First-principles data

r²SCAN+rVV10 run on Pd5AlI2 (space group I4/mmm) finished: unscreened free-carrier plasma energy ħω_p = 2.27 eV, unscreened plasma energy (minimum over polarisation directions) = 1.29 eV, energy of the lowest-lying plasmon = 15.25 eV, solar absorptance αs (opaque) = 51 %, T_lum (film thickness 10 nm) = 24 %, hyperbolic spectral bandwidth Δ(ħω) = 0.00 eV
DFT-r2SCAN run on LaY4 (space group I4/m) finished: unscreened free-carrier plasma energy ħω_p = 2.35 eV, energy of the lowest-lying plasmon = 11.35 eV, localized surface plasmon resonance quality factor −ε1/ε2 at 633 nm = 0.32, solar absorptance αs (opaque) = 39 %, T_lum (film thickness 10 nm) = 28 %, average interband ε₂ between 800 and 2500 nm = 36
DFT-r2SCAN run on La6RhIr (space group P-31c, #163) finished: unscreened free-carrier plasma energy ħω_p = 2.14 eV, unscreened plasma energy (minimum over polarisation directions) = 1.77 eV, energy of the lowest-lying plasmon = 10.09 eV, localized surface plasmon resonance quality factor −ε1/ε2 at 633 nm = 0.36, solar absorptance αs (opaque) = 41 %, T_lum (film thickness 10 nm) = 31 %
DFT-r2SCAN run on Mg4PdZn (space group I422, #97) finished: unscreened free-carrier plasma energy ħω_p = 6.46 eV, unscreened plasma energy (minimum over polarisation directions) = 6.06 eV, energy of the lowest-lying plasmon = 10.92 eV, localized surface plasmon resonance quality factor −ε1/ε2 at 633 nm = 1.8, solar absorptance αs (opaque) = 19 %, T_lum (film thickness 10 nm) = 28 %
DFT-r2SCAN run on Ti2Cr3Si (space group P6_3/mmc, #194) finished: unscreened free-carrier plasma energy ħω_p = 3.71 eV, unscreened plasma energy (minimum over polarisation directions) = 3.64 eV, energy of the lowest-lying plasmon = 20.17 eV, localized surface plasmon resonance quality factor −ε1/ε2 at 633 nm = 0.03, solar absorptance αs (opaque) = 37 %, T_lum (film thickness 10 nm) = 14 %
DFT-r2SCAN run on CaY4Pt5 (space group P4/mmm, #123) finished: unscreened free-carrier plasma energy ħω_p = 6.20 eV, unscreened plasma energy (minimum over polarisation directions) = 5.93 eV, energy of the lowest-lying plasmon = 10.87 eV, localized surface plasmon resonance quality factor −ε1/ε2 at 633 nm = 0.50, solar absorptance αs (opaque) = 38 %, T_lum (film thickness 10 nm) = 41 %
DFT-r2SCAN run on Y3CuIn3Ge2 (space group P-62m) finished: unscreened free-carrier plasma energy ħω_p = 3.39 eV, unscreened plasma energy (minimum over polarisation directions) = 3.32 eV, energy of the lowest-lying plasmon = 13.68 eV, solar absorptance αs (opaque) = 44 %, T_lum (film thickness 10 nm) = 20 %, hyperbolic spectral bandwidth Δ(ħω) = 0.00 eV
DFT-r2SCAN run on Pd12CuIn3 (space group P4/mmm, #123) finished: unscreened free-carrier plasma energy ħω_p = 3.98 eV, unscreened plasma energy (minimum over polarisation directions) = 3.58 eV, localized surface plasmon resonance quality factor −ε1/ε2 at 633 nm = 0.42, solar absorptance αs (opaque) = 33 %, T_lum (film thickness 10 nm) = 24 %, hyperbolic spectral bandwidth Δ(ħω) = 0.00 eV
DFT-r2SCAN run on Ca2Ru2C3 (space group P2_1/c, #14) finished: unscreened free-carrier plasma energy ħω_p = 2.82 eV, unscreened plasma energy (minimum over polarisation directions) = 2.13 eV, energy of the lowest-lying plasmon = 12.07 eV, solar absorptance αs (opaque) = 53 %, T_lum (film thickness 10 nm) = 29 %, hyperbolic spectral bandwidth Δ(ħω) = 0.00 eV
DFT-r2SCAN run on Ag3O (space group P-31m, #162) finished: unscreened free-carrier plasma energy ħω_p = 1.76 eV, unscreened plasma energy (minimum over polarisation directions) = 1.60 eV, interband absorption edge = 0.34 eV, solar absorptance αs (opaque) = 60 %, T_lum (film thickness 10 nm) = 35 %, hyperbolic spectral bandwidth Δ(ħω) = 0.00 eV
DFT-r2SCAN run on HfNi6Ga (space group P4/mmm, #123) finished: unscreened free-carrier plasma energy ħω_p = 3.04 eV, energy of the lowest-lying plasmon = 13.07 eV, localized surface plasmon resonance quality factor −ε1/ε2 at 633 nm = 0.23, solar absorptance αs (opaque) = 39 %, T_lum (film thickness 10 nm) = 17 %, hyperbolic spectral bandwidth Δ(ħω) = 0.00 eV
DFT-r2SCAN run on YSc2In (space group Immm, #71) finished: unscreened free-carrier plasma energy ħω_p = 2.95 eV, unscreened plasma energy (minimum over polarisation directions) = 2.35 eV, energy of the lowest-lying plasmon = 12.60 eV, solar absorptance αs (opaque) = 46 %, T_lum (film thickness 10 nm) = 29 %, hyperbolic spectral bandwidth Δ(ħω) = 0.00 eV